Simulation summary

| Formula | Symmetry | Case | Functional | Remark | Result |
|---|---|---|---|---|---|
| PbCuDy | F-43m, no. 216 | - | DFT (r2SCAN) | - | ΔH_f -0.36 eV/atom |
| Au2CdGeTe4 | I-42m | - | PET-OMat-S (machine-learned potential) | - | ΔH_f -0.15 eV/atom |
| AuPdTi | I4mm, no. 107 | -1% strain applied along the [110] axis | DFT (LDA) | - | DOS within ~0.2 eV of E_F 0.539 states/eV per atom; ⟨v_F⟩ 3.567 10⁵ m/s; strain energy 1.409 meV per atom; uniaxial stress (tension positive) -2.871 GPa |
| In12C2P3N | P1 | +2.4% biaxial strain in the (001) plane, other dimensions held | DFT (PBEsol) | - | DOS within ~0.4 eV of E_F 0.284 states/eV per atom; strain energy 9.387 meV per atom; direction-averaged in-plane stress σ_ip (positive for tension) 2.918 GPa |
| D03 AlCu3 | - | (110) in-plane biaxial strain of -1.5% | DFT (r2SCAN) | - | mean atomic volume 11.8 A^3/atom |
| SrCs2ClI3 | Immm, no. 71 | - | mBJ | doubtful | hole eff. mass (directional harmonic avg.) 2.886 m0 |
| Pb3In3Ir4 | P2/m, no. 10 | - | PET-MAD-S 1.6 (machine-learned potential) | - | compression modulus 107 GPa |
| Mn2PtPdNi2 | P4/mmm | at 4 GPa | MGGAC | - | magnetization M 1.66 μB per atom |
| PtAgB | P-3m1, no. 164 | -3% strain applied along the [11-20] axis | DFT (r2SCAN) | - | a-axis length 2.989 Å; unit cell dimension c 21.20 Å; density ρ 13.02 g cm⁻³; average nearest-neighbor distance ⟨d_NN⟩ 2.239 Å; minimum distance from Pt to its nearest neighbors 2.179 Å; longest Pt–X distance (X = first-shell neighbor) 2.197 Å |
| HfBa2GeO6 | P4/mmm, no. 123 | uniaxial [100] strain of +2%, laterally clamped | DFT (PBEsol) | - | strain energy 4.785 meV per atom; uniaxial stress (tension positive) 5.622 GPa |
| Al3Co3NbTa | P4mm, no. 99 | - | MACE-MPA-0 (machine-learned potential) | without LO-TO splitting | highest-frequency Γ mode without LO–TO splitting 329 1/cm |
| Be5Fe | F-43m | -1.5% uniaxial strain along [001] | PET-OMat-S (machine-learned potential) | - | strain energy 0.973 meV per atom; uniaxial stress (tension positive) -2.516 GPa |